{"compound": "Rb2KFeF6", "space_group": "Fm-3m", "method": "MS2", "magnetic moment per atom [Bohr magnetons per atom]": 0.50}
{"compound": "rhombohedral Sb₃AsSe₃", "space_group": "R3m, rhombohedral", "system": "under uniaxial strain of +1.2% in the [11̄00] direction", "method": "PBE+D3(BJ)", "cell volume per atom [Å3/atom]": 28.8}
{"compound": "VWSb2", "space_group": "P-3m1", "method": "RPBE", "magnetic moment per atom [Bohr magnetons per atom]": 0.20}
{"compound": "TaNbW2", "space_group": "P2/m", "system": "-1% biaxial strain in the (001) plane", "method": "DFT-PBE", "density of states within about 0.2 eV of the Fermi energy [states/eV per atom]": 0.666}
{"compound": "rhombohedral Ge₅S₂Se₃", "space_group": "R3̄m, rhombohedral", "method": "PET-OMat-S (machine-learned potential)", "G_Hill [GPa]": 33.83, "E_Hill [GPa]": 84.59, "C11 [GPa]": 101.2, "C12 [GPa]": 29.10, "C13 [GPa]": 41.78, "C33 [GPa]": 81.00}
{"compound": "tetragonal K₂CaZnF₆", "space_group": "P4/mmm, tetragonal", "method": "PET-MAD-S 1.6 (machine-learned potential)", "remark": "without LO-TO splitting", "highest optical phonon frequency at Γ [cm⁻¹]": 526}
{"compound": "monoclinic InGaCl₂Br₂", "space_group": "C2/m, monoclinic", "system": "(100) plane strained biaxially by +1%", "method": "DFT (LDA)", "cell volume per atom [Å3/atom]": 25.1}
{"compound": "monoclinic CdZn₃O₄", "space_group": "Pm, monoclinic", "system": "(001) plane strained biaxially by +3%", "method": "BLYP", "strain energy per atom [meV/atom]": 11.97, "average in-plane stress (tensile positive) [GPa]": 4.596}